formula & symmetry & system & theory & remark & formation energy [eV] \\
\hline
Au₂Ba₄O₈Sr & #139 & neutral hydrogen interstitial (Hᵢ), 60-atom host supercell, chemical potentials taken from the elemental phases & r2SCAN+D3(BJ)+SOC & doubtful: it includes the strain energy of another functional's geometry & 1.59 \\
Hf2WIrO8 & Cmm2 & neutral Hf vacancy (site 1 of 2), 24-atom cell, from the pure elements & DFT (PBEsol) & - & 8.55 \\